Computed values

crystal	symmetry	system	method	result
Ag$_2$SbScSe$_4$	#40	at the lattice parameters of Ag$_2$SbGaSe$_4$	PBEsol	mean distance to the nearest neighbour 2.553 Å; mean distance from the Sc site to its 4 nearest neighbours 2.556 Å
LuAlB$_2$O$_6$	#148	biaxially strained by +2.4% in the (0001) plane	WC	calculated band gap 5.49 eV